Cd4HgS5 (R3m), neutral S vacancy by r²SCAN+rVV10 => change of the net moment by a vacancy 0.00 μB
Ta2BS (P63/mmc) by r²SCAN => bulk modulus 201 GPa